First-principles data

SiGe (space group F-43m) doped with 3.7×10²⁰ cm⁻³ P occupying 1.56% of the Si sublattice (neutral dopants arranged periodically in an ordered alloy, fixed undoped r2SCAN cell, without spin-orbit interaction) was studied in LAK on r2SCAN geometries (remark: not checked against measurements), where its conduction band energy at the L point with respect to the CBM in the pristine host equals 0.451 eV and its Δ(EL − Ec) of the L conduction valley on doping equals -0.031 eV.

Within r²SCAN, GaAs (space group F-43m) doped with 8.1×10²⁰ cm⁻³ Se occupying 3.7% of the As sublattice (periodically repeated neutral dopants, lattice constants fixed at the undoped r2SCAN values, no SOC) (remark: not checked against measurements) is found to have a conduction band energy at the L point with respect to the CBM in the pristine host of 0.410 eV and a Δ(EL − Ec) of the L conduction valley on doping of 0.050 eV.

Within HSE06 on r2SCAN geometries, GaAs (space group F-43m) doped with 6.9×10²⁰ cm⁻³ C occupying 3.12% of the As sublattice (periodically repeated neutral dopants, lattice constants fixed at the undoped r2SCAN values, no SOC) (remark: not checked against measurements) is found to have a conduction band energy at the L point with respect to the CBM in the pristine host of 0.411 eV and a Δ(EL − Ec) of the L conduction valley on doping of 0.148 eV.

Within HSE06 on r2SCAN geometries, SiGe (space group F-43m) doped with 8.7×10²⁰ cm⁻³ B occupying 3.7% of the Si sublattice (neutral dopants arranged periodically in an ordered alloy, fixed undoped r2SCAN cell, without spin-orbit interaction) (remark: not checked against measurements) is found to have a conduction band energy at the L point with respect to the CBM in the pristine host of 0.430 eV and a Δ(EL − Ec) of the L conduction valley on doping of -0.031 eV.

SiGe (F-43m) with In on 3.12% of the Si sites (7.3×10²⁰ cm⁻³) (ordered alloy, periodic array of neutral dopants, at the undoped r2SCAN lattice, no spin-orbit coupling) was studied in TASK on r2SCAN geometries (remark: not checked against measurements), where its conduction band energy at the L point with respect to the CBM in the pristine host equals 0.541 eV and its Δ(EL − Ec) of the L conduction valley on doping equals 0.019 eV.

Within TASK on r2SCAN geometries, GaAs (space group F-43m) doped with 6.9×10²⁰ cm⁻³ Bi occupying 3.12% of the As sublattice (periodically repeated neutral dopants, lattice constants fixed at the undoped r2SCAN values, no SOC) (remark: not checked against measurements) is found to have a conduction band energy at the L point with respect to the CBM in the pristine host of 0.337 eV and a Δ(EL − Ec) of the L conduction valley on doping of 0.008 eV.

GaAs (space group F-43m) doped with 6.9×10²⁰ cm⁻³ Ge occupying 3.12% of the As sublattice (periodically repeated neutral dopants, lattice constants fixed at the undoped r2SCAN values, no SOC) was studied in LAK on r2SCAN geometries (remark: not checked against measurements), where its conduction band energy at the L point with respect to the CBM in the pristine host equals 0.269 eV and its Δ(EL − Ec) of the L conduction valley on doping equals -0.006 eV.

Within r²SCAN, GaAs (F-43m) with C on 1.56% of the As sites (3.4×10²⁰ cm⁻³) (periodic array of neutral dopants, at the undoped r2SCAN lattice, no spin-orbit coupling) (remark: not checked against measurements) is found to have a conduction band energy at the L point with respect to the CBM in the pristine host of 0.410 eV and a Δ(EL − Ec) of the L conduction valley on doping of 0.068 eV.